Simulation summary

Y2RuAu [P4/mmm] | r²SCAN | plasma frequency: 5.24 eV | rms Fermi velocity: 6.40 ×10⁵ m/s | resistivity times mean free path: 12.4 ×10⁻¹⁶ Ω m² | lowest plasma frequency: 4.63 eV | highest plasma frequency: 6.27 eV | resistivity times mean free path along best axis: 9.26 ×10⁻¹⁶ Ω m²
Ti8C3N3S2 [P-3m1] | r²SCAN | plasma frequency: 2.73 eV | rms Fermi velocity: 3.26 ×10⁵ m/s | resistivity times mean free path: 23.8 ×10⁻¹⁶ Ω m² | lowest plasma frequency: 2.32 eV | highest plasma frequency: 2.91 eV | resistivity times mean free path along best axis: 21.2 ×10⁻¹⁶ Ω m²
Y5Ag4Ga [P4/mmm] | r²SCAN | plasma frequency: 3.79 eV | rms Fermi velocity: 4.69 ×10⁵ m/s | resistivity times mean free path: 17.1 ×10⁻¹⁶ Ω m² | lowest plasma frequency: 2.93 eV | highest plasma frequency: 4.15 eV | resistivity times mean free path along best axis: 14.6 ×10⁻¹⁶ Ω m²
Li2AgAl2 [R-3m] | r²SCAN | plasma frequency: 6.41 eV | rms Fermi velocity: 11.8 ×10⁵ m/s | resistivity times mean free path: 14.3 ×10⁻¹⁶ Ω m² | lowest plasma frequency: 5.69 eV | highest plasma frequency: 6.74 eV | resistivity times mean free path along best axis: 13.0 ×10⁻¹⁶ Ω m²
Ni9AlGe2 [P4/mmm] | r²SCAN | plasma frequency: 2.04 eV | rms Fermi velocity: 1.70 ×10⁵ m/s | resistivity times mean free path: 25.4 ×10⁻¹⁶ Ω m² | lowest plasma frequency: 1.71 eV | highest plasma frequency: 2.19 eV | resistivity times mean free path along best axis: 22.1 ×10⁻¹⁶ Ω m²
Mg4BiSbN [Cmcm] | r²SCAN | plasma frequency: 3.06 eV | rms Fermi velocity: 4.25 ×10⁵ m/s | resistivity times mean free path: 24.2 ×10⁻¹⁶ Ω m² | lowest plasma frequency: 2.66 eV | highest plasma frequency: 3.29 eV | resistivity times mean free path along best axis: 21.2 ×10⁻¹⁶ Ω m²
Sc3Zr2NbN6 [C2/m] | r²SCAN | plasma frequency: 5.15 eV | rms Fermi velocity: 6.07 ×10⁵ m/s | resistivity times mean free path: 11.9 ×10⁻¹⁶ Ω m² | lowest plasma frequency: 4.46 eV | highest plasma frequency: 5.46 eV | resistivity times mean free path along best axis: 10.7 ×10⁻¹⁶ Ω m²
GdCr4Al8 [I4/mmm] | r²SCAN | plasma frequency: 2.09 eV | rms Fermi velocity: 3.23 ×10⁵ m/s | resistivity times mean free path: 37.8 ×10⁻¹⁶ Ω m² | lowest plasma frequency: 1.59 eV | highest plasma frequency: 2.30 eV | resistivity times mean free path along best axis: 31.9 ×10⁻¹⁶ Ω m²
Ba12PtAu6 [R-3] | r²SCAN | plasma frequency: 1.54 eV | rms Fermi velocity: 2.29 ×10⁵ m/s | resistivity times mean free path: 50.8 ×10⁻¹⁶ Ω m² | lowest plasma frequency: 1.42 eV | highest plasma frequency: 1.75 eV | resistivity times mean free path along best axis: 42.1 ×10⁻¹⁶ Ω m²
Pd6Cu2Au [Fmmm] | r²SCAN | plasma frequency: 5.81 eV | rms Fermi velocity: 4.67 ×10⁵ m/s | resistivity times mean free path: 8.49 ×10⁻¹⁶ Ω m² | lowest plasma frequency: 5.54 eV | highest plasma frequency: 6.10 eV | resistivity times mean free path along best axis: 7.40 ×10⁻¹⁶ Ω m²
Ca4AgAu5 [P4/mmm] | r²SCAN | plasma frequency: 5.17 eV | rms Fermi velocity: 7.04 ×10⁵ m/s | resistivity times mean free path: 14.2 ×10⁻¹⁶ Ω m² | lowest plasma frequency: 4.61 eV | highest plasma frequency: 5.43 eV | resistivity times mean free path along best axis: 12.6 ×10⁻¹⁶ Ω m²
ScCrCo2Sb2 [Pmn21] | r²SCAN | plasma frequency: 2.39 eV | rms Fermi velocity: 2.86 ×10⁵ m/s | resistivity times mean free path: 27.6 ×10⁻¹⁶ Ω m² | lowest plasma frequency: 1.73 eV | highest plasma frequency: 2.79 eV | resistivity times mean free path along best axis: 17.5 ×10⁻¹⁶ Ω m²
Y2Fe3Al [P63/mmc] | r²SCAN | plasma frequency: 2.05 eV | rms Fermi velocity: 2.05 ×10⁵ m/s | resistivity times mean free path: 26.6 ×10⁻¹⁶ Ω m² | lowest plasma frequency: 2.04 eV | highest plasma frequency: 2.06 eV | resistivity times mean free path along best axis: 23.7 ×10⁻¹⁶ Ω m²
Y8BiSb5 [I-4] | r²SCAN+rVV10 | plasma frequency: 1.35 eV | rms Fermi velocity: 1.86 ×10⁵ m/s | resistivity times mean free path: 56.7 ×10⁻¹⁶ Ω m² | lowest plasma frequency: 1.33 eV | highest plasma frequency: 1.40 eV | resistivity times mean free path along best axis: 54.4 ×10⁻¹⁶ Ω m²
RhPtGaAl [P4mm] | r²SCAN | plasma frequency: 6.15 eV | rms Fermi velocity: 7.28 ×10⁵ m/s | resistivity times mean free path: 10.3 ×10⁻¹⁶ Ω m² | lowest plasma frequency: 3.96 eV | highest plasma frequency: 6.99 eV | resistivity times mean free path along best axis: 7.86 ×10⁻¹⁶ Ω m²
PrCoGe3 [I4mm] | r²SCAN | plasma frequency: 3.52 eV | rms Fermi velocity: 5.05 ×10⁵ m/s | resistivity times mean free path: 21.2 ×10⁻¹⁶ Ω m² | lowest plasma frequency: 3.43 eV | highest plasma frequency: 3.56 eV | resistivity times mean free path along best axis: 19.6 ×10⁻¹⁶ Ω m²